Calculations on melt-quenched amorphous As₃₅Sb₃₁Te₁₃Se₂₁ with r2SCAN+rVV10 (remark: a learned potential made the glass) yield an average Born effective charge of As of -0.06 e, an average Born effective charge of Sb of 2.56 e, an average Born effective charge of Se of -2.31 e and an average Born effective charge of Te of -2.03 e.
Calculations on amorphous Al78Si22 oxide with r2SCAN+rVV10 (remark: a learned potential made the glass) yield an average Born effective charge of Al of 2.80 e, an average Born effective charge of O of -1.79 e and an average Born effective charge of Si of 3.15 e.
Calculations on melt-quenched amorphous (SnO₂)₀.₆₉₃(Ga₂O₃)₀.₁₆₃(In₂O₃)₀.₁₄₄ with r2SCAN+rVV10 (remark: a learned potential made the glass) yield an average Born effective charge of Ga of 3.07 e, an average Born effective charge of In of 3.38 e, an average Born effective charge of O of -2.08 e and an average Born effective charge of Sn of 4.07 e.
With r2SCAN+rVV10, we obtain for melt-quenched amorphous (HfO₂)₀.₈₂₄(Ta₂O₅)₀.₁₇₆ (remark: a learned potential made the glass) an average Born effective charge of Hf of 5.12 e, an average Born effective charge of O of -2.48 e and an average Born effective charge of Ta of 5.95 e.
Calculations on melt-quenched amorphous Si₀.₈₄B₀.₁Ba₀.₀₆O₀.₄₅₁N₀.₉₅₉ with r2SCAN+rVV10 (remark: a learned potential made the glass) yield an average Born effective charge of B of 1.95 e, an average Born effective charge of Ba of 2.69 e, an average Born effective charge of N of -2.26 e, an average Born effective charge of O of -1.93 e and an average Born effective charge of Si of 3.18 e.
With r2SCAN+rVV10, we obtain for melt-quenched amorphous (Bi₂O₃)₀.₃₁₅(Ta₂O₅)₀.₂₉₈(ZrO₂)₀.₃₈₇ (remark: a learned potential made the glass) an average Born effective charge of Bi of 4.37 e, an average Born effective charge of O of -2.62 e, an average Born effective charge of Ta of 5.93 e and an average Born effective charge of Zr of 5.35 e.
Calculations on amorphous La47Hf30Al23 oxide with r2SCAN+rVV10 (remark: a learned potential made the glass) yield an average Born effective charge of Al of 2.77 e, an average Born effective charge of Hf of 4.69 e, an average Born effective charge of La of 4.12 e and an average Born effective charge of O of -2.41 e.
With r2SCAN+rVV10, we obtain for melt-quenched amorphous B₆₁C₂₁N₁₈ (2.033 g/cm3) (remark: a learned potential made the glass) an average Born effective charge of B of 1.26 e, an average Born effective charge of C of -1.65 e and an average Born effective charge of N of -2.33 e.
Calculations on melt-quenched amorphous (SiO₂)₀.₇₆₅(Al₂O₃)₀.₁₉₁(B₂O₃)₀.₀₄₃ with r2SCAN+rVV10 (remark: a learned potential made the glass) yield an average Born effective charge of Al of 2.62 e, an average Born effective charge of B of 2.22 e, an average Born effective charge of O of -1.62 e and an average Born effective charge of Si of 3.17 e.
With r2SCAN+rVV10, we obtain for melt-quenched amorphous B₀.₄₇Al₀.₃₃Si₀.₂O₀.₇₁₈N₀.₅₈₈ (remark: a learned potential made the glass) an average Born effective charge of Al of 2.76 e, an average Born effective charge of B of 2.04 e, an average Born effective charge of N of -2.07 e, an average Born effective charge of O of -1.80 e and an average Born effective charge of Si of 3.20 e.
Calculations on melt-quenched amorphous (Al₂O₃)₀.₄₀₃(ZrO₂)₀.₅₆₁(Ta₂O₅)₀.₀₃₆ with r2SCAN+rVV10 (remark: a learned potential made the glass) yield an average Born effective charge of Al of 2.98 e, an average Born effective charge of O of -2.19 e, an average Born effective charge of Ta of 5.27 e and an average Born effective charge of Zr of 4.84 e.
With r2SCAN+rVV10, we obtain for amorphous Sn43Ga36In21 oxide (remark: a learned potential made the glass) an average Born effective charge of Ga of 3.03 e, an average Born effective charge of In of 3.32 e, an average Born effective charge of O of -2.06 e and an average Born effective charge of Sn of 4.03 e.
With r2SCAN+rVV10, we obtain for melt-quenched amorphous (ZnO)₀.₅₂₉(In₂O₃)₀.₁₄₉(SiO₂)₀.₁₇₂(MgO)₀.₁₄₉ (remark: a learned potential made the glass) an average Born effective charge of In of 3.12 e, an average Born effective charge of Mg of 2.06 e, an average Born effective charge of O of -1.97 e, an average Born effective charge of Si of 3.19 e and an average Born effective charge of Zn of 2.07 e.
With r2SCAN+rVV10, we obtain for melt-quenched amorphous Si₀.₈₈B₀.₀₆Ca₀.₀₆O₀.₄₅₆N₀.₉₆₉ (remark: a learned potential made the glass) an average Born effective charge of B of 1.91 e, an average Born effective charge of Ca of 2.43 e, an average Born effective charge of N of -2.28 e, an average Born effective charge of O of -1.94 e and an average Born effective charge of Si of 3.22 e.
Calculations on melt-quenched amorphous Si₀.₇B₀.₂₄Al₀.₀₆O₁.₄₁₅N₀.₂₉ with r2SCAN+rVV10 (remark: a learned potential made the glass; the cells have voids) yield an average Born effective charge of Al of 2.69 e, an average Born effective charge of B of 2.07 e, an average Born effective charge of N of -1.93 e, an average Born effective charge of O of -1.67 e and an average Born effective charge of Si of 3.24 e.
Calculations on melt-quenched amorphous Ge₈Se₉₂ with r2SCAN+rVV10 (remark: a learned potential made the glass) yield an average Born effective charge of Ge of 2.40 e and an average Born effective charge of Se of -0.21 e.
Calculations on melt-quenched amorphous (TiO₂)₀.₇₁(Bi₂O₃)₀.₂₉ with r2SCAN+rVV10 (remark: a learned potential made the glass) yield an average Born effective charge of Bi of 4.46 e, an average Born effective charge of O of -2.68 e and an average Born effective charge of Ti of 5.02 e.
With r2SCAN+rVV10, we obtain for amorphous Bi58Pb42 oxide (remark: a learned potential made the glass) an average Born effective charge of Bi of 3.65 e, an average Born effective charge of O of -2.55 e and an average Born effective charge of Pb of 2.81 e.
Calculations on amorphous Al53Zr47 oxide with r2SCAN+rVV10 (remark: a learned potential made the glass) yield an average Born effective charge of Al of 3.00 e, an average Born effective charge of O of -2.24 e and an average Born effective charge of Zr of 4.91 e.
With r2SCAN+rVV10, we obtain for amorphous Hf62Al27La11 oxide (remark: a learned potential made the glass) an average Born effective charge of Al of 2.97 e, an average Born effective charge of Hf of 4.79 e, an average Born effective charge of La of 4.23 e and an average Born effective charge of O of -2.34 e.
With r2SCAN+rVV10, we obtain for melt-quenched amorphous (SiO₂)₀.₆₆₇(B₂O₃)₀.₁₄₇(Na₂O)₀.₁₂(Al₂O₃)₀.₀₆₇ (remark: a learned potential made the glass) an average Born effective charge of Al of 2.58 e, an average Born effective charge of B of 2.14 e, an average Born effective charge of Na of 1.10 e, an average Born effective charge of O of -1.58 e and an average Born effective charge of Si of 3.10 e.
Calculations on amorphous Si56Zr23Sr16Mg5 oxynitride with 54% N with r2SCAN+rVV10 (remark: a learned potential made the glass) yield an average Born effective charge of Mg of 2.03 e, an average Born effective charge of N of -2.56 e, an average Born effective charge of O of -2.16 e, an average Born effective charge of Si of 3.21 e, an average Born effective charge of Sr of 2.58 e and an average Born effective charge of Zr of 4.44 e.
Calculations on melt-quenched amorphous Si₀.₅₉Sr₀.₃₃Ca₀.₀₈O₀.₆₅₁N₀.₆₂₆ with r2SCAN+rVV10 (remark: a learned potential made the glass) yield an average Born effective charge of Ca of 2.37 e, an average Born effective charge of N of -2.33 e, an average Born effective charge of O of -1.97 e, an average Born effective charge of Si of 2.93 e and an average Born effective charge of Sr of 2.45 e.
Calculations on melt-quenched amorphous (In₂O₃)₀.₄₂₁(Al₂O₃)₀.₁₆₇(ZnO)₀.₂₅₄(SnO₂)₀.₁₅₉ with r2SCAN+rVV10 (remark: a learned potential made the glass) yield an average Born effective charge of Al of 2.84 e, an average Born effective charge of In of 3.24 e, an average Born effective charge of O of -2.08 e, an average Born effective charge of Sn of 3.98 e and an average Born effective charge of Zn of 2.15 e.